At the r²SCAN level, CaLaRh₂ [P4/mmm, tetragonal] shows a mean Bader basin volume (Ca) of 12.7 Å³, a mean Bader basin volume (La) of 20.5 Å³ and a mean Bader basin volume (Rh) of 25.5 Å³.
At the r²SCAN level, CoSn₂Y [Immm, orthorhombic] shows a mean Bader basin volume (Y) of 16.8 Å³, a mean Bader basin volume (Co) of 17.1 Å³ and a mean Bader basin volume (Sn) of 25.8 Å³.
According to r²SCAN+rVV10, CsHoSnCl6 [P312] has a mean Bader basin volume (Cs) of 39.8 Å³, a mean Bader basin volume (Ho) of 14.7 Å³, a mean Bader basin volume (Sn) of 22.4 Å³ and a mean Bader basin volume (Cl) of 35.8 Å³.
At the r²SCAN+rVV10 level, PbRb₂S₂Se [P1̄, triclinic] shows a mean Bader basin volume (Rb) of 29.4 Å³, a mean Bader basin volume (Pb) of 24.3 Å³, a mean Bader basin volume (Se) of 45.3 Å³ and a mean Bader basin volume (S) of 38.0 Å³.
At the r²SCAN+rVV10 level, BrFK [I4/mmm, tetragonal] shows a mean Bader basin volume (K) of 19.4 Å³, a mean Bader basin volume (Br) of 32.7 Å³ and a mean Bader basin volume (F) of 16.6 Å³.
At the r²SCAN level, InNi₂Ti₂ [P4₂/mnm, tetragonal] shows a mean Bader basin volume (Ti) of 10.4 Å³, a mean Bader basin volume (Ni) of 16.2 Å³ and a mean Bader basin volume (In) of 20.3 Å³.
At the r²SCAN level, AgS2 [P2/c] shows a mean Bader basin volume (Ag) of 19.1 Å³ and a mean Bader basin volume (S) of 21.9 Å³.
According to r²SCAN, Au₂In₄Y [P2₁/m, monoclinic] has a mean Bader basin volume (Y) of 17.5 Å³, a mean Bader basin volume (Au) of 26.3 Å³ and a mean Bader basin volume (In) of 22.2 Å³.
According to r²SCAN+rVV10, BaSbSe₃ [P2₁/c, monoclinic] has a mean Bader basin volume (Ba) of 28.5 Å³, a mean Bader basin volume (Sb) of 22.7 Å³ and a mean Bader basin volume (Se) of 33.5 Å³.
According to r²SCAN, Ga₄ScZn [Immm, orthorhombic] has a mean Bader basin volume (Sc) of 11.6 Å³, a mean Bader basin volume (Zn) of 15.9 Å³ and a mean Bader basin volume (Ga) of 18.5 Å³.
According to r²SCAN+U, FeKO₈Se₂ [C2/m, monoclinic] has a mean Bader basin volume (K) of 20.3 Å³, a mean Bader basin volume (Fe) of 7.5 Å³, a mean Bader basin volume (Se) of 8.4 Å³ and a mean Bader basin volume (O) of 16.2 Å³.
At the r²SCAN level, O₄PrSb [P2₁/c, monoclinic] shows a mean Bader basin volume (Pr) of 17.0 Å³, a mean Bader basin volume (Sb) of 9.1 Å³ and a mean Bader basin volume (O) of 13.8 Å³.